DFT results

1. BaY2Si2O7F2 in P-1, electrons: r²SCAN + SOC highest power factor over relaxation time (300 K) 3.5 ×10¹⁰ W/(m K² s), highest power factor over relaxation time (600 K) 8.0 ×10¹⁰ W/(m K² s), highest power factor over relaxation time (900 K) 12 ×10¹⁰ W/(m K² s)
2. beta-WB in Cmcm: PBEsol + SOC superconducting temperature at other mu star (0.10) 8.0 K, superconducting temperature at other mu star (0.16) 4.1 K
3. La$_5$AsTe$_4$ in I4/mmm, No. 139: PBEsol + SOC superconducting temperature at other mu star (0.10) 0.00 K, superconducting temperature at other mu star (0.16) 0.00 K
4. MgMoO4 in Cmcm, electrons: HSE06 + SOC (remark: The electrons are so heavy that they may hop rather than move in bands, which the calculation assumes) Seebeck coefficient at 900 K (doping 1e+18 per cm³) -890 μV/K, Seebeck coefficient at 900 K (doping 1e+19 per cm³) -692 μV/K, Seebeck coefficient at 900 K (doping 1e+20 per cm³) -493 μV/K, Seebeck coefficient at 900 K (doping 1e+21 per cm³) -294 μV/K
5. Sc4Co7Ge6 in Im-3m: DFT-r2SCAN mean on site force constant (Sc) 133 N/m, mean on site force constant (Co) 165 N/m, mean on site force constant (Ge) 174 N/m
6. SrGa2O4 in P21/c, holes: HSE06 + SOC (remark: The holes are so heavy that they may hop rather than move in bands, which the calculation assumes) Seebeck coefficient at 900 K (doping 1e+18 per cm³) 769 μV/K, Seebeck coefficient at 900 K (doping 1e+19 per cm³) 571 μV/K, Seebeck coefficient at 900 K (doping 1e+20 per cm³) 372 μV/K, Seebeck coefficient at 900 K (doping 1e+21 per cm³) 170 μV/K
7. InTi$_2$N MAX phase: DFT-r2SCAN mean linear thermal expansion (100 K) 4.5 ppm/K, mean linear thermal expansion (200 K) 7.7 ppm/K, mean linear thermal expansion (300 K) 9.1 ppm/K, mean linear thermal expansion (400 K) 9.8 ppm/K, mean linear thermal expansion (500 K) 10.2 ppm/K, mean linear thermal expansion (700 K) 10.7 ppm/K
8. SrGa$_2$P$_4$O$_{14}$ in P-1, No. 2, n-type carriers: r²SCAN + SOC Seebeck coefficient at 900 K (doping 1e+18 per cm³) -549 μV/K, Seebeck coefficient at 900 K (doping 1e+19 per cm³) -352 μV/K, Seebeck coefficient at 900 K (doping 1e+20 per cm³) -168 μV/K